Calculated properties

an α-In2Se3-type monolayer of GaInSSe2 (Se-Ga-S-In-Se from the bottom), the polar form is the one with its fourfold metal below, in the reversed form with its fourfold metal above, on the polar form's lattice by GGA-PBEsol (remark: not checked against measurements) => calculated band gap 1.42 eV
polar orthorhombic (Pca21) ZrO<sub>2</sub> with Sc on 12.5% of the cation sites and W on 6.25% of the cation sites, zero external stress, random alloy modelled by one Zr<sub>26</sub>Sc<sub>4</sub>W<sub>2</sub>O<sub>64</sub> SQS by HSE06 (remark: not checked against measurements) => mean optical permittivity 4.70
gallium nitride, substitutional Al impurity at the Ga site complexed with a Ga vacancy, total magnetic moment 2 μB for q = +1 and 3 μB for q = 0, metastable configuration at q = +1 by HSE06 (remark: may be a broken-symmetry spin state; the spin is unsure; such values missed their lab check) => relaxation energy (charge +1, from the geometry of charge 0) 0.47 eV, Huang Rhys factor (charge +1, from the geometry of charge 0) 11, effective phonon energy (charge +1, along the +1/0 configuration coordinate) 35 meV, relaxation energy (charge 0, from the geometry of charge +1) 0.36 eV, Huang Rhys factor (charge 0, from the geometry of charge +1) 8.6, effective phonon energy (charge 0, along the +1/0 configuration coordinate) 31 meV
3C-SiC (space group F-43m), interstitial Mn, charge +1, no free-carrier scattering, 1e20 defects/cm³ by HSE06 (partly with r²SCAN force constants) + T-matrix and Boltzmann transport (remark: the same calculation in r2SCAN missed its lab check on dopants that give free carriers; the defect's scattering is probably a little low; may not be converged in the phonon mesh) => lattice thermal conductivity at 300 K (free paths limited by boundaries to 20 nm) 30.4 W/(m K), lattice thermal conductivity at 300 K (free paths limited by boundaries to 100 nm) 69.9 W/(m K), lattice thermal conductivity at 300 K (free paths limited by boundaries to 1000 nm) 133 W/(m K)
Si_db (back-bonded to two Si and one Ge) in the vicinity of the interface of a nitrided SiO<sub>2</sub> film on Si<sub>0.75</sub>Ge<sub>0.25</sub>(110) pseudomorphic to Si, 0.9 Å into the Si0.75Ge0.25 from interface 2, total charge 0, reaction: Si• + H2 → Si-H + H by r²SCAN (remark: one path at one site in one model; the same calculation in HSE06 missed its lab check) => reaction energy from separated reactants to separated products 1.24 eV
wurtzite-type AlN with zinc substituted on 8.33% and zirconium on 8.33% of the cation sites, (0001) epitaxial film, biaxial strain of 0%, alloy modelled by one Al<sub>40</sub>Zn<sub>4</sub>Zr<sub>4</sub>N<sub>48</sub> SQS, spatially uniform P reversal passing through hexagonal BN-like layers by r²SCAN+rVV10 (remark: this method missed its lab check; real films switch at far lower fields) => intrinsic coercive field from the path's steepest slope (forward) 30.8 MV/cm, intrinsic coercive field from the path's steepest slope (backward) 31.0 MV/cm
gas-phase reaction IrCl3 + N2H4 → Ir(NH2NH)Cl2 + HCl by ωB97M-V//ωB97X-D3(BJ) (remark: this method missed its lab check on transition metals' reaction enthalpies; strong spin-orbit coupling is left out) => reaction enthalpy at 298 K -84.8 kJ/mol, Gibbs energy of reaction at 100 °C and 1 bar -70.8 kJ/mol, Gibbs energy of reaction at 200 °C and 1 bar -67.2 kJ/mol, Gibbs energy of reaction at 300 °C and 1 bar -63.7 kJ/mol, Gibbs energy of reaction at 400 °C and 1 bar -60.4 kJ/mol
gaseous Lu(OH)2, name: dihydroxolutetium by binary-encounter-Bethe (BEB) theory on G0W0 levels//ωB97X-D3(BJ) (remark: not checked against measurements) => electron-impact ionization rate coefficient (Maxwellian electrons, kT = 2 eV) 1.1e-15 m³/s, electron-impact ionization rate coefficient (Maxwellian electrons, kT = 3 eV) 4.7e-15 m³/s, electron-impact ionization rate coefficient (Maxwellian electrons, kT = 5 eV) 1.9e-14 m³/s, electron-impact ionization rate coefficient (Maxwellian electrons, kT = 10 eV) 7.2e-14 m³/s
bare monoclinic HfO2(-111), reaction TiCl3* → TiCl2* + Cl* (further dissociation; following TiCl4 → TiCl3* + Cl*; the grafted Ti is bonded to two O of the surface), 1.31 nm² cell by transition-state theory on rev-vdW-DF2//r²SCAN+rVV10 (remark: not checked against measurements) => log10 of the rate constant of crossing the barrier in s⁻¹ (100 °C) 11.4, log10 of the rate constant of crossing the barrier in s⁻¹ (200 °C) 11.6, log10 of the rate constant of crossing the barrier in s⁻¹ (300 °C) 11.7, log10 of the rate constant of crossing the barrier in s⁻¹ (400 °C) 11.8
outward diffusion of P at the Pd(111) surface, 1.7 P atoms/nm², from its most stable site 2.15 to 4.3 Å deep to that up to 2.15 Å deep by RPBE on rescaled rev-vdW-DF2 geometries (remark: not checked against measurements) => overall barrier (without zero-point energy) 2.10 eV
clean alpha-Al<sub>2</sub>O<sub>3</sub> (1-102), ordered monolayer of the alcohol C10H5F17O (R-OH → RO* + H*, R = 1H,1H,2H,2H-perfluorodecyl, H* on a surface anion), grafting density 2.74 molecules/nm², 2 per simulation cell by rev-vdW-DF2 => number of gauche bonds in the tails 1 per cell, mean number of bonds to the surface 1.5 per molecule, mean bond length from the molecule's O to the surface's Al 1.82 Å, bond length from the molecule's F to the surface's Al 2.13 Å
ferromagnetic Co(0001) with subsurface interstitial H, H coverage 14.7 atoms/nm² (7 per cell), most weakly bound atom at its most stable site 2.15–4.3 Å below the surface, the rest staying adsorbed by r²SCAN+rVV10 on rescaled rev-vdW-DF2 geometries (remark: the same calculation in rev-vdW-DF2 missed its lab check on pure metals) => energy relative to H on the surface 0.53 eV
the reaction CH3NC* → CH2NC* + H* on Al/Ru-terminated RuAl(110) by harmonic transition-state theory on rev-vdW-DF2 (remark: this method missed its lab check on barriers) => log10 of the forward rate constant in s⁻¹ (200 °C) 3.8, log10 of the forward rate constant in s⁻¹ (300 °C) 5.2, log10 of the forward rate constant in s⁻¹ (400 °C) 6.2, log10 of the backward rate constant in s⁻¹ (300 °C, per site at unit coverages) 6.6
gas-phase dissociative ionization e⁻ + Ni(MeCp)H → Ni(MeCp) + H⁺ + 2 e⁻ by CCSD(T)//ωB97X-D3(BJ) (remark: not checked against measurements) => thermochemical threshold energy at 0 K 16.43 eV
SiH3SiH2 adsorbed on Si-terminated tetragonal MoSi2(112) precovered with 4.0 PF3 per nm², 1.24 nm² cell by rev-vdW-DF2 (remark: the surface itself rearranges; the layer rearranges into a lower form than its reference; an adsorbed state may be short-lived; the layer has a lower arrangement that the search missed; the search may have missed a lower arrangement of the layer) => net Bader charge on the adsorbate 0.14 e, work function change on adsorption -0.11 eV, highest harmonic wavenumber of the adsorbate 2212 cm-1
GaAs (F-43m) with Sn on 3.12% of the As sites (6.9×10²⁰ cm⁻³), periodic array of neutral dopants, at the undoped r2SCAN lattice, no spin-orbit coupling by LAK on r²SCAN geometries (remark: the same calculation in HSE06 missed its lab check; the mass is rough, as the band is strongly mixed) => optical effective mass of the holes 0.422 m_e, unscreened plasma energy 1.50 eV
shorted FeCAP made of (001)-oriented Pca21 HfO<sub>2</sub> and W(110) electrodes, 8 cation planes thick, bcc W strained to fit the film, abrupt single-domain model, polarization counted from cubic fluorite, with 1/2 O added for each outermost cation at its top interface, at the top electrode by r²SCAN+rVV10 (remark: this method missed its lab check; includes any change in the interface's bonding) => change in the electron barrier on polarization switching (pointing away from the electrode minus toward it) -0.12 eV, effective screening length -0.009 Å
α-cristobalite SiO<sub>2</sub>(101) slab with single (Q3) silanols at a coverage of 4.9 nm⁻², N atom (in a molecule with no bond to the surface; bonded to 2 H and C; accepting an H bond from O, donating an H bond to O) of intact adsorbed MeNH2, adsorption density 0.61 nm⁻² by r²SCAN on r²SCAN+rVV10 geometries => Bader charge of N (ground state) -1.20 e, Bader charge of N (with the core hole, counting its charge) -1.20 e, adsorbate's gain of Bader electrons with the core hole (which overstates the charge transfer) 0.14
thermal ALD of Ni on Ni(111) from NiCp(NO), then O2, then CH3OH, doses: 10 Pa for 2 s then 100 Pa for 10 s then 100 Pa for 10 s, with 5 s purges by a mean-field microkinetic model on RPBE//rev-vdW-DF2 (worse than guessing on published processes) (remark: this model missed its lab check; the model has no sink for the precursor's carbon, so any that stays limits growth; saturation is unsure, as dense layers rebuild the surface; self-limited growth) => net Ni growth per cycle (300 °C) 2.0 atoms/nm², net Ni growth per cycle (400 °C) 4.0 atoms/nm²
ZnTe (space group F-43m), Sn on Zn's site, net spin 0 μB at charge +2 and 1 μB at charge +1 by DD-r²SCAN + one-dimensional multiphonon theory with HSE06 coupling (remark: other routes probably dominate; depends on where the coupling is taken; such values missed their lab check badly, and real capture can be far faster) => direct multiphonon capture cross-section at 300 K (hole capture at charge +1) 9.8e-22 cm²
P diffusion along the coincidence interface between Ir (111) and the O-terminated (0001) face of α-quartz SiO<sub>2</sub>, 13:4 coincidence cell, rotation angle 13.9°, SiO<sub>2</sub> strained by -0.4% and -0.4% by r²SCAN (remark: this method missed its lab check; an idealized interface; metastable, as the host can rebuild around the defect) => energy of the P interstitial or interstitialcy above the most stable state of P there 0.00 eV
beta-gallium oxide (space group C2/m), substitutional Be impurity at the Ga site complexed with an O vacancy, charge -1, on the O site with 3 Ga at 1.84 to 1.94 Å and the Ga site with 6 O at 1.94 to 2.07 Å, atom: Ga with 3 O at 1.90 to 1.95 Å and 1 Ga at 2.43 Å, 1.6 Å from the defect by r²SCAN ΔSCF (remark: such values missed their lab check, which had only other elements) => core-level Ga 2p binding-energy shift (relative to the same site in the perfect crystal) -0.78 eV, core-level Ga 2p binding-energy shift (relative to the mean over Ga's sites in the perfect crystal) -0.74 eV, initial-state part of the Ga 2p shift (relative to the same site in the perfect crystal) -0.37 eV, final-state (screening) part of the Ga 2p shift (relative to the same site in the perfect crystal) -0.41 eV
InAl<sub>3</sub>As<sub>4</sub> (space group P-43m), substitutional Rh impurity at the In site, alloy with an ordered atomic arrangement by r²SCAN => distance from the Rh atom to its nearest neighbour, As (charge -2) 2.43 Å, displacement of the Rh atom from the lattice site (charge -2) 0.18 Å
InAs (F-43m) with Hg on 6.25% of the In sites (1.1×10²¹ cm⁻³), periodic array of neutral dopants, at the undoped r2SCAN+rVV10 lattice, no spin-orbit coupling by LAK on r²SCAN geometries (remark: not checked against measurements) => Fermi level below the valence band edge (undoped host with as many holes in jellium) 0.271 eV
zinc-blende GaP (space group F-43m), Si on Ga's site next to interstitial H, charge +1, spin 1/2, about C3v symmetry, nucleus: Ga with 4 P at 2.34 to 2.37 Å, 6.49 Å from the atom with the most spin, mean of 3 alike by DD-PBE0 on HSE06 geometries (remark: this charge is never the stable one) => net spin on the atom (in its Voronoi cell) 0.014 electrons
molybdenum monocarbide (space group P-6m2), vacancy-mediated migration of W, replacing molybdenum, with a molybdenum-site vacancy as its partner by optB86b-vdW on r²SCAN geometries (remark: the same calculation in r2SCAN missed its lab check) => activation energy of diffusion at a fixed vacancy concentration 3.42 eV
amorphous InGaZnO_x (In/Ga/Zn molar ratio 5/1/6), In atom (bonded to 6 O; 2.69 Å from the defect) at interstitial H (charge -1; as a hydroxyl; nearest metals Zn at 2.6 Å, In at 2.7 Å, Ga at 2.8 Å, In at 2.9 Å and In at 2.9 Å) by LAK on r²SCAN geometries (remark: such values missed their lab check, which had only other elements; a learned potential made the glass; it may ionize in a larger cell; metals trap two of the electrons, and in HSE06 such forms are almost never as stable as charge +1) => quadrupole coupling C_Q of ¹¹⁵In -114 MHz
interstitial Si near the interface of SiO2 on Si(001) (model 3), 0.2 Å into the amorphous SiO2 from interface 1, bonded to 2 O + 2 Si at charge +2, bonded to 1 O + 2 Si at charge 0 by HSE06 (remark: one site in one model; the defect moves or rebonds away from this site; its depth differs with its charge; this method missed its lab check; includes rebonding) => vertical level above valence band of Si (charge +1 to 0) 0.74 eV, relaxation energy after the vertical transition (charge +1 to 0) 0.61 eV, vertical level above valence band of Si (charge 0 to +1) -0.14 eV, relaxation energy after the vertical transition (charge 0 to +1) 0.27 eV, mass-weighted displacement ΔQ between the charge states (+1/0) 5.5 amu^½ Å
AlAs (F-43m) with Si on 6.25% of the Al sites (1.4×10²¹ cm⁻³), periodic array of neutral dopants, at the undoped r2SCAN lattice, no spin-orbit coupling by r²SCAN (remark: not checked against measurements) => band velocity relative to the undoped band's (corrected for the array's band folding, at the Fermi surface) 0.88, spectral weight kept by the unfolded band (at the Fermi surface) 76 %, share of the band on Si (at the Fermi surface) 15 %, share of the band on the replaced atom before doping (at the Fermi surface) 4.0 %
InAl3P4 (space group P-43m), Sn on P's site, an ordered alloy by HSE06 (remark: not checked against measurements) => emission width at 300 K (electron capture at charge 0) 0.33 eV
zinc oxide, substitutional As impurity at the O site, total spin moment of 2 μB in the +1 charge state and 1 μB in the 0 charge state by HISS (remark: such values missed their lab check) => relaxation energy (charge +1, from the geometry of charge 0) 0.74 eV, Huang Rhys factor (charge +1, from the geometry of charge 0) 25, effective phonon energy (charge +1, along the +1/0 configuration coordinate) 24 meV, relaxation energy (charge 0, from the geometry of charge +1) 0.77 eV, Huang Rhys factor (charge 0, from the geometry of charge +1) 23, effective phonon energy (charge 0, along the +1/0 configuration coordinate) 28 meV
β-phase Si<sub>3</sub>N<sub>4</sub> (10-10) surface functionalized with NH<sub>2</sub> at 4.5 groups/nm² and NH at 4.5 groups/nm², etch step (*N)Si(OH)3 + H2O(g) → *NH + Si(OH)4(g) (H2O breaking the last Si-N back bond; once the site has reacted with 2 H2O; the site also has a dative bond to *NH2), cell area 1.32 nm² by transition-state theory on HSE06-D3(BJ)//r²SCAN+rVV10 with a ωB97M-V cluster correction (remark: r2SCAN+rVV10 missed its lab check on barriers; a barrierless path may exist; a higher saddle may lie on the way; a lower path may exist) => log10 of the rate of crossing the barrier in s⁻¹ (from the gas at 1 Torr, per free site, 250 °C) -3.4, log10 of the rate of crossing the barrier in s⁻¹ (from the gas at 1 Torr, per free site, 600 °C) -1.1, log10 of the rate constant of crossing the barrier in s⁻¹ (from the adsorbed state, 25 °C) -7.7, log10 of the rate constant of crossing the barrier in s⁻¹ (from the adsorbed state, 250 °C) 0.9, log10 of the rate constant of crossing the barrier in s⁻¹ (from the adsorbed state, 600 °C) 5.4